Computed values

According to DFT-HSE06, InPtTh (10-10) (space group No. 189) (6.5 Å film) has a calculated band gap of 0.0 eV.